Calculated properties

r²SCAN+rVV10 gives Ca1 I3 In1 (space group Cmcm) a conduction-band density of states effective mass of 0.59 m₀, a lightest principal electron mass of 0.39 m₀, a largest principal value of the conduction-band effective mass tensor of 0.93 m₀, an interband spacing to the next-higher band at the electron band edge of 0.51 eV, a hole density-of-states effective mass of 1.96 m₀ and a m$_h$* along the lightest direction of 1.56 m₀. r2SCAN meta-GGA predicts that Cr2 K1 O8 Sc1 (space group P$\bar{3}$) has a static k value of 9.7.